AlB<sub>3</sub>GaN<sub>5</sub> (space group R3m) by PET-MAD-S 1.6 (machine-learned potential) -> lowest optical phonon frequency at Γ (imaginary shown as negative) 129.1 1/cm, average lattice thermal conductivity at room temperature 50.57 W/(m·K), lattice thermal conductivity perpendicular to the c axis at room temperature 64.04 W/(m·K), mean κ<sub>lat</sub> of the monoisotopic crystal at room temperature 53.85 W/(m·K)
CdSe<sub>2</sub>Te<sub>2</sub>Zn<sub>3</sub> (space group Cm), +3.6% biaxial strain in the (001) plane, other dimensions held by PBEsol (remark: without LO-TO splitting) -> maximum zone-center phonon frequency (no LO-TO splitting) 184 1/cm
TiSi3C4 (space group Amm2), +1.5% uniaxial strain along [010] by PBEsol on HSE06 bands with spin–orbit coupling -> directionally averaged electron mobility at room temperature 625.3 cm²/Vs, electron mobility μ<sub>e</sub> in the loading direction at room temperature 462.5 cm²/Vs
CdMg<sub>2</sub>Sn<sub>2</sub>Te<sub>5</sub> (space group R3m) by HISS -> electron effective mass m* 0.55 m₀
AlNiTiW (space group F-43m) by optPBE-vdW -> DOS within ~0.2 eV of E<sub>F</sub> 1.312 states/eV per atom, mean Fermi speed 2.086 10⁵ m/s, arithmetic mean of the Voigt and Reuss shear moduli 41.78 GPa, aggregate Young's modulus Y (VRH) 115.4 GPa, C11 201.3 GPa, C12 142.8 GPa
Fr<sub>2</sub>I<sub>5</sub>MoO (space group I4mm) by PBEsol (remark: not the ground state) -> maximum spin magnetic moment on a single atom 0.417 Bohr magnetons
Li<sub>2</sub>MgN<sub>2</sub>Zn (space group R3m) by PET-OMat-S (machine-learned potential) -> C44 97.26 GPa, Poisson's ratio from the Hill-averaged bulk and shear moduli 0.199, longitudinal sound velocity v<sub>l</sub> (polycrystalline) 7.698 km/s, shear sound speed (polycrystalline) 4.718 km/s, Debye temperature from elastic constants 715.0 K
HfSnZr (space group P4/nmm) by r2SCAN+SOC (remark: doubtful: it includes the strain energy of another functional's geometry) -> formation enthalpy -0.46 eV atom⁻¹